According to HISS, NbNiCuAl [P63mc] (on the lattice of ZrNiCuAl) has a calculated band gap of 0.00 eV. According to PET-OMAD-S (machine-learned potential), Al2SSe2 [Cc, monoclinic] has a formation energy of -0.88 eV per atom.